- amorphous In-Ga-Zn oxide (In:Ga:Zn = 3:1:1), O atom (bonded to 3 In; 3.32 Å from the defect) at interstitial H (charge -1; as a hydroxyl; nearest metals In at 2.3 Å, Zn at 2.3 Å, Zn at 2.6 Å, In at 2.7 Å and In at 2.8 Å): DFT (r2SCAN) (remark: such values missed their lab check; a learned potential made the glass; it may ionize in a larger cell; metals trap two of the electrons, and in HSE06 such forms are almost never as stable as charge +1) C_Q(¹⁷O) 4.85 MHz, asymmetry η_Q of the quadrupole coupling tensor 0.50
- monoclinic HfO2 [P21/c], Nb on Hf's site next to interstitial F, charge -1, spin 1/2, about C1 symmetry, nucleus: O with 1 Nb at 2.02 Å and 2 Hf at 2.08 to 2.13 Å, 2.02 Å from the atom with the most spin: PBEsol on HSE06 geometries a_iso(¹⁷O) 3.42 MHz, anisotropic ¹⁷O hyperfine coupling constant b (A∥ = a + 2b) -3.31 MHz, nuclear quadrupole coupling constant of ¹⁷O -1.94 MHz, site spin magnetisation (Voronoi-cell integration) 0.024 electrons
- an extra O atom in amorphous Ni50Zr50, mean over cells, at the highest saddle of the easiest endless path: DFT (r2SCAN) (remark: a learned potential made the glass) closest host-atom distance from O 1.94 Å, number of host atoms coordinating O 4.3
- Al(CH3)3 on Cl/Ru(0001) at an Cl precoverage of 5.9 atoms/nm², 1.02 nm² of surface per periodic cell: RPBE//rev-vdW-DF2 (remark: the same calculation in rev-vdW-DF2 missed its lab check on clean surfaces; an adsorbed state may be short-lived) adsorption energy relative to that on the clean surface (positive = destabilized) 0.89 eV
- SiH3 on Mo3Si(110) with Si termination and an Br precoverage of 7.4 per nm², 1.35 nm² of surface per periodic cell: rev-vdW-DF2 (remark: the layer rearranges into a higher form than its reference, and a lower one may exist; an adsorbed state may be short-lived) Bader net charge Q_ads 0.03 e, work function change upon adsorption, ΔΦ -0.04 eV, highest-frequency harmonic mode of the adsorbate 2209 cm^-1
- hydroxylated monoclinic ZrO2(001) surface (7.5 bridging OH/nm²), C atom (in C12H29N3Ta; bonded to N and 3 C) of the adsorbed product of the step O-H* + Ta(NtBu)(NEt2)3 → O-Ta(NtBu)(NEt2)2* + HNEt2, coverage = 0.93/nm2: r²SCAN ΔSCF on r²SCAN+rVV10 geometries (remark: its lab check passed, but had no case like this; the product may have lower forms) C 1s core ionization energy (relative to the vacuum level of the surface with no adsorbate, calibrated using one experimental peak) 290.52 eV
- Al–O bond cleavage in Al(OH)2(H2O)-OAl(OH)2(H2O) (Al2O3 cluster model) by acetic acid in aqueous solution, with 3 extra explicit water molecules and 1 M etchant, route where the new group first attaches to the metal: ωB97M-V/SMD//B3LYP-D4 (remark: this method missed its lab check; includes the metal's uptake of water; the metal may hold too few waters; forms with a further bridge, which can be much lower, were left out) ΔG(separated reactants → reactant complex) at 25 °C -25.4 kJ mol⁻¹, ΔG‡(TS1) vs. separated reactants (Al–O formation, 25 °C) -6.2 kJ mol⁻¹, G_rel of the intermediate after coordination of a new non-water ligand to the metal and before bond cleavage (25 °C, reference: separated reactants) -45.6 kJ mol⁻¹, Gibbs energy at 25 °C of the second transition state, where the aluminum–oxygen bond breaks, referenced to infinitely separated reactants 9.4 kJ mol⁻¹, free energy of the product complex with respect to the isolated reactants at 25 °C -26.4 kJ mol⁻¹
- gaseous Mo(acac)3⁻, triplet, anion of: tris(acetylacetonato)molybdenum: ωB97X-D3(BJ) zero-point energy 9.200 eV
- hydrogen interstitial defect in a-In-W-O, In/W = 5/1, charge +1 (hydroxyl), O–In bond lengths 2.17, 2.23 and 2.26 Å, H to next O 1.75 Å: DFT (r2SCAN) (remark: a learned potential made the glass; this method's wavenumbers just missed their lab check) harmonic wavenumber of the O–H stretching mode 3461 cm^-1, r(O–H) 0.977 Å, Bader net charge on hydrogen 0.62 e
- Si vacancy close to the SiO2/strained Si0.75Ge0.25(110) interface (in-plane lattice constant of Si), 8.7 Å deep in Si0.75Ge0.25, measured from interface 1, 4-fold coordinated by Si: DFT (r2SCAN) (remark: one site in one model; a nearby site is lower; a lower state of another sort isn't counted; the same calculation in HSE06 missed its lab check) thermodynamic charge-state transition energy (0/-1) from the valence band top of Si0.75Ge0.25 0.29 eV, thermodynamic charge-state transition energy (-1/-2) from the valence band top of Si0.75Ge0.25 0.41 eV
- Si2CN4 [Aea2], Zn on Si's site: DD-RSH-CAM (remark: this charge state isn't settled) nearest-neighbour Zn–N distance, charge state +4 1.83 Å, Zn displacement from the ideal lattice site, charge state +4 1.74 Å, nearest-neighbour Zn–N distance, charge state +3 1.85 Å, Zn displacement from the ideal lattice site, charge state +3 1.75 Å, nearest-neighbour Zn–N distance, charge state +1 1.92 Å, Zn displacement from the ideal lattice site, charge state +1 0.23 Å
- AlN:O (P6₃mc) with [O] = 6.7×10²⁰ cm⁻³ (1.39% of N sites), periodic neutral impurities, r2SCAN lattice of the undoped host, spin-orbit coupling neglected: HSE06 on r²SCAN geometries (remark: not checked against measurements; its carriers are neither clearly free nor bound) scattering potential of the dopant for conduction electrons (product of cell volume and r.m.s. matrix element, wave vector change 0.42 Å⁻¹, 0.50 eV from the band edge) 290 eV Å³
- HNMe2 adsorbed on Ge(111), with one H on each top Ge atom, adsorbed as the whole molecule, 0.80 per square nanometre: r²SCAN+rVV10 (remark: not checked against measurements) E_ad (negative values indicate attraction to the surface) -0.28 eV
- gaseous La(NHMe)3, name: tris(methylamido)lanthanum: ωB97X-D3(BJ) net atomic charge of lanthanum in the Hirshfeld scheme 0.88 e, Hirshfeld charge on each methylamido ligand -0.29 e
- non-crystalline In–Ga–Zn oxide with [In]:[Ga]:[Zn] = 2:3:1, Ga atom (with a share of the trapped electrons; neighbours O at 1.87, 1.89 and 1.90 Å; nearest metal Ga at 2.60 Å; 1.55 Å from the defect) at an O vacancy with one H 2.1 Å away (charge -1; as H on metal; the missing O was bonded to 1 In and 2 Ga; the metals nearest to the vacant site are Ga at 1.6 Å, Ga at 1.6 Å, In at 2.3 Å, Ga at 3.5 Å and Ga at 3.8 Å): r²SCAN ΔSCF (remark: not checked against measurements; a learned potential made the glass; metals trap two of the electrons, and in HSE06 such forms are almost never as stable as charge +1; without the cell's charged background, about 0.2 eV higher per unit of positive charge) Ga 2p core-level shift (CLS) from the mean Ga binding energy in the pristine film -0.42 eV
- α-cristobalite SiO2(101) with 4.9 single silanols per nm², reaction O-La(C5H5)2* + O3 → O-La(C5H5)(C5H5O3)* (oxidant's insertion; following O-H* + LaCp3 → O-La(C5H5)2* + CpH; the grafted La is bonded to two O and two OH of the surface), 1.63 nm² cell: transition-state theory on rev-vdW-DF2//r²SCAN+rVV10 (remark: not checked against measurements; one determinant describes ozone poorly; other bonds change too; this method's largest rise lies between other states) base-10 logarithm of the per-site rate (s⁻¹, per free site) of barrier crossing from the gas at 1 Torr and 100 °C 4.2, base-10 logarithm of the per-site rate (s⁻¹, per free site) of barrier crossing from the gas at 1 Torr and 200 °C 3.5, base-10 logarithm of the per-site rate (s⁻¹, per free site) of barrier crossing from the gas at 1 Torr and 300 °C 3.2, base-10 logarithm of the per-site rate (s⁻¹, per free site) of barrier crossing from the gas at 1 Torr and 400 °C 2.9
- ordered Hf0.5Zr0.5O2 [Pc], La–vacancy defect pair (La_Zr–Vac_O), polar orthorhombic, layer-by-layer Hf/Zr ordering on (001), defect charge +1, O site (nearest neighbors: 2 Zr at 2.04–2.16 Å, 1 Hf at 2.13 Å): DFT (r2SCAN) (remark: such values missed their lab check, which had only other elements; the frozen core may make Hf's shifts 10 to 20% too large) initial-state ΔBE(Hf 4f) vs. defect-free crystal (single atom at r = 3.0 Å from defect center) 0.18 eV, initial-state ΔBE(Hf 4f) vs. defect-free crystal (single atom at r = 5.3 Å from defect center) 0.37 eV
- 4H-SiC [P6_3mc], Mg–Si defect pair (Mg_Si–Si_C), h site of Si, k site of C, net magnetization 1 μB in the +1 charge state and 0 μB in the 0 charge state, 0 charge state in a metastable structure: DD-r²SCAN (remark: it has rearranged away from the named sites; one charge is never the lowest (negative U); such values missed their lab check) emission linewidth at 0 K for electron capture by the +1 charge state 0.39 eV, emission FWHM at 0 K for hole capture in charge state 0 0.28 eV
- non-crystalline In–Ga–Zn oxide with [In]:[Ga]:[Zn] = 2:1:1, In atom (neighbours O at 2.06, 2.08, 2.12, 2.12 and 2.39 Å; nearest metal In at 3.10 Å; 2.15 Å from the defect) at an O vacancy (charge +2; the missing O was bonded to 3 In and 1 Ga; nearest metals In at 2.2 Å, In at 2.3 Å, Ga at 2.4 Å, In at 2.5 Å and In at 3.3 Å): r²SCAN ΔSCF (remark: not checked against measurements; a learned potential made the glass; without the cell's charged background, about 0.2 eV higher per unit of positive charge) In 3d core-level shift (CLS) from the mean In binding energy in the pristine film 0.59 eV
- nitrided SiO2 on the polar faces of 4H-SiC, Si atom (bonded to 1 H at 1.47 Å, 3 O at 1.71 to 1.75 Å and 1 N at 1.89 Å; bonded to the added H; 2.4 Å into the amorphous SiO2 from the interface at the Si face (0001) of 4H-SiC) at interstitial H (charge -1; 2.1 Å into the amorphous SiO2 from the interface at the Si face (0001) of 4H-SiC) in a stack: PBEsol ΔSCF on HSE06 geometries (remark: atoms' shifts narrowly missed their lab check; one small model of the interface; the frozen core made Si's shifts 12% too large in test molecules; includes this model's interface dipole) Si 2p core-level shift (CLS) referenced to the average binding energy inside the 4H-SiC with the defect absent 0.18 eV, initial-state contribution to the Si 2p core-level shift relative to the mean line position inside defect-free 4H-SiC -0.72 eV, final-state term of ΔBE(Si 2p) vs. avg. BE inside defect-free 4H-SiC 0.90 eV
- amorphous In-Ga-Zn oxide (In:Ga:Zn = 1:1:2), Zn atom (bonded to 4 O at 1.90 to 2.03 Å) (the higher in coupling of 2 such), defect-free, quenched sample 8: r²SCAN with semicore states (remark: such values missed their lab check; a learned potential made the glass) ⁶⁷Zn quadrupole coupling constant (C_Q) -17.8 MHz
- AlI3 on Al3Ti(110) with Al termination and an Br precoverage of 8.6 per nm², 1.4 nm² of surface per periodic cell: rev-vdW-DF2 (remark: the surface itself rearranges; the layer rearranges into a lower form than its reference; an adsorbed state may be short-lived; it may split as it lands; the layer has a lower arrangement that the search missed; may include a further rebuilding of the surface) Bader net charge Q_ads 0.03 e, work function change upon adsorption, ΔΦ 0.81 eV, highest-frequency harmonic mode of the adsorbate 379 cm^-1
- Ga2O3(010) (β phase, bare surface), ligand transfer O* + NbF5 → O-NbF4* + F*, which hands F to a top Ga atom (originally bonded to 3 O), simulation cell with a 1.37 nm² cross-section parallel to the surface: r²SCAN+rVV10 (remark: not checked against measurements; a higher saddle may lie on the way; includes a rearrangement of the surface; the saddle may be that of another motion; the surface is metastable, as it has a lower form) E_a,rev 0.97 eV
- Fe2(CO)6(Se2) crystal, molecular solid, space group: P-1, formula units per primitive cell: 2: rev-vdW-DF2 mean Fe-C bond length 1.763 Å, mean Fe-Se bond length 2.378 Å, mean bridged iron–iron distance 2.575 Å, nearest Se–O distance between neighboring molecules 2.93 Å, nearest O–C distance between neighboring molecules 3.09 Å, nearest Se–C distance between neighboring molecules 3.53 Å